DFT results

Compound  Symmetry  System  Theory  Remark  Result
Ti₄PAsBiSb  P2/m  -  rev-vdW-DF2  -  theoretical band gap 0.00 eV
HfMoSe₂Te₂  P-3m1  keeping the HfZrSe₂Te₂ lattice  rVV10  without LO-TO splitting  highest-frequency Γ mode without LO–TO splitting 215 1/cm
Rb₃ClBr₂  P-3m1  -  WC  -  ΔEf -1.90 eV per atom
Sn4Te4SSe3  Cm  -  rVV10  -  average DOS within approximately ±0.4 eV of the Fermi level 0.544 states/eV per atom
RbPtO6Cl  P312  -  PBEsol  -  min. optical phonon freq. at Γ (imag. as negative) 65.35 1/cm; average electronic part of the relative permittivity 4.984; long-wavelength refractive index n∞ averaged over polarisation directions 2.232; birefringence Δn (ne − no) -0.849
MgAg₂SiTe₄  I-42m  (100) in-plane biaxial strain of -1%  MACE-MPA-0 (machine-learned potential)  without LO-TO splitting  highest-frequency Γ mode without LO–TO splitting 317 1/cm
ordered LiCl₀.₅I₀.₅  I-42d  (001) in-plane biaxial strain of -1.5%  r²SCAN  -  total (electronic + ionic) dielectric constant 5.0
Ti₃In₂  R-3m  -  r²SCAN  doubtful  min. optical phonon freq. at Γ (imag. as negative) 118.3 1/cm
Ag₂AuGaF₆  C2/m  -  r²SCAN  -  ΔEf -1.79 eV per atom
Pb₄SSe₂Te  P2/m  (001) in-plane biaxial strain of +0.8%  GFN1-xTB (tight binding)  -  E_strained − E_unstrained 0.811 meV atom⁻¹; mean biaxial stress (tension positive) 0.642 GPa
strontium dibromide (SrBr₂)  P4₂/mnm  -  DD-r2SCANH  -  theoretical minimum direct band gap 7.251 eV
Sr₂CdI₆  P-31m  P = 1.5 GPa  PBEsol+D3(BJ)  -  theoretical band gap 2.16 eV